DFT results

Calculations on the band of the bend of OH bonded to Si (mixed with the Si-O stretch of OH bonded to Si; the higher in wavenumber of 2 such; one mode per cell) at the reacting site after the step O-HfI3* + H2S → O-HfI2(SH)* + HI (earlier: HfI4 binds at O-H and loses I as HI) on hydroxylated (101) face of α-cristobalite SiO$_2$ with 4.9 OH nm⁻² present as single silanols (1.6 nm² cell) with PBEsol (remark: not checked against measurements; the product may have lower forms; rough, from few k-points) yield an integrated IR absorption intensity per cell, summed over both in-plane polarisations of 53 km/mol.

With rev-vdW-DF2, we obtain for the band of the antisymmetric deformation of CH3 bonded to N (the lower in wavenumber of 2 such; 2 modes per cell) at the reacting site after the step Hf(NMe2)4 → Hf(NMe2)3* + NMe2* on clean Ru(0001) (1.0 nm² cell) (remark: not checked against measurements; the product may have lower forms) an I$_{IR}$ per cell (E ⊥ surface) of 0.7 km/mol.

Calculations on the band of the skeletal bend at CH bonded to two C and Hf (mixed with the antisymmetric Hf-C stretch of CH bonded to two C and Hf; skeletal bend at C bonded to three C and Hf; the 3rd highest in wavenumber of 3 such; one mode per cell) at the reacting site after the step Si-H* + Hf(MeCp)2Me(OMe) → Si-Hf(MeCp)2(OMe)* + CH4 on Si(100)-(2×1)-H phase with all dimers doubly occupied as H–Si–Si–H (1.2 nm² cell) with PBEsol (remark: not checked against measurements; the product may have lower forms; rough, from few k-points) yield an integrated IR absorption intensity per cell, summed over both in-plane polarisations of 10 km/mol.

With rev-vdW-DF2, we obtain for the band of the antisymmetric N-C stretch of CH3 bonded to N (mixed with the rock of CH3 bonded to N; one mode per cell) at the reacting site before the step NMe2* → NMe* + CH3* (earlier: NMe2 is adsorbed alone) on clean Mo(110) (1.1 nm² cell) (remark: not checked against measurements) an I$_{IR}$ per cell (E ⊥ surface) of 0.0 km/mol.

Calculations on the band of the O-Si stretch of SiH bonded to Hf and two O (one mode per cell) at the reacting site after the step O-H* + SiH3(NSi2H6) → O-SiH3* + disilazane on hydroxylated monoclinic HfO2(-111), with 2.3 terminal OH and 2.3 bridging OH per nm² (1.3 nm² cell) with PBEsol (remark: not checked against measurements; the product may have lower forms) yield an I$_{IR}$ per cell (E ⊥ surface) of 43 km/mol.

Calculations on the band of the bend of OH bonded to Ge (the lower in wavenumber of 2 such; one mode per cell) at the reacting site after the step O-H* + Hf(NEtMe)4 → O-Hf(NEtMe)3* + HNEtMe on OH/H-terminated Ge(100)-(2×1) (one of each per dimer, all OH on the same side of the dimer row) (1.3 nm² cell) with PBEsol (remark: not checked against measurements; the product may have lower forms) yield an I$_{IR}$ per cell (E ⊥ surface) of 14 km/mol.

Calculations on the band of the In-O stretch of OH bonded to Al and In (mixed with the skeletal bend at Al bonded to two C and two O; one mode per cell) at the reacting site after the step O-H* + AlMe3 → O-AlMe2* + CH4 on a-InGaZnO$_4$ terminated by OH at an areal density of 6.9 nm⁻² (1.2 nm² cell) with r2SCAN+rVV10 (remark: not checked against measurements; one small patch, and a learned potential made the glass; the product may have lower forms) yield an I$_{IR}$ per cell (E ⊥ surface) of 0.4 km/mol.

Calculations on the band of the antisymmetric Zn-F stretch of F bonded to two Zn (mixed with the antisymmetric Zn-O stretch of O bonded to four Zn; antisymmetric Zn-F stretch of F bonded to three Zn; 9 modes per cell) on fluorinated wurtzite ZnO(10-10), with 11.9 F per nm² (1.3 nm² cell) with rev-vdW-DF2 (remark: not checked against measurements) yield an I$_{IR}$ per cell (E ⊥ surface) of 14 km/mol.

With rev-vdW-DF2, we obtain for the band of the Si-C stretch of CH3 bonded to Si (the lower in wavenumber of 2 such; one mode per cell) at the reacting site after the step N-H* + SiMe2(NMe2)2 → N-SiMe(NMe2)2* + CH4 on NH$_2$/NH-terminated β-Si$_3$N$_4$(0001) (6.0 NH$_2$ nm⁻², 6.0 NH nm⁻²) (1.5 nm² cell) (remark: not checked against measurements; the product may have lower forms) an I$_{IR}$ per cell (E ⊥ surface) of 3.2 km/mol.

Calculations on the band of the O-H stretch of weakly hydrogen-bonded OH bonded to two Al and Mo (one mode per cell) at the reacting site before the step O-H* + (O)2MoF4* → (O)3MoF3* + HF (earlier: MoF6 binds at O-H and loses F as HF, then the grafted group loses F as HF to another O-H) on hydroxylated α-Al2O3(0001), with 15.3 bridging OH per nm² (1.4 nm² cell) with r2SCAN+rVV10 (remark: not checked against measurements) yield an I$_{IR}$ per cell (E ⊥ surface) of 1.7 km/mol.

With r2SCAN+rVV10, we obtain for the band of the twist of CH2 bonded to C and Ir (mixed with the bend of CH bonded to two C, Ir and Pt; one mode per cell) at the reacting site after the step Pt(MeCp)Me3 → C9H15Pt* + H* (Pt(MeCp)Me3 dissociates at a C-H bond of the ring's methyl) on clean Ir(111) (1.0 nm² cell) (remark: not checked against measurements; the product may have lower forms) an I$_{IR}$ per cell (E ⊥ surface) of 0.0 km/mol.

Calculations on the band of the bend of GeH bonded to Ge and two Si (2 modes per cell) at the reacting site before the step Si-H* + Hf(NMe2)4 → Si-Hf(NMe2)3* + HNMe2 on Si0.5Ge0.5(100)-(2×1), with one H on each dimer atom (1.2 nm² cell) with PBEsol (remark: not checked against measurements; one random arrangement of the alloy) yield an I$_{IR}$ per cell (E ⊥ surface) of 0.4 km/mol.